First-principles data

Crystal	Space group	Theory	Compression modulus [GPa]
ordered PbS₀.₂₅Se₀.₂₅Te₀.₅	Fmmm	PET-OMat-S (machine-learned potential)	43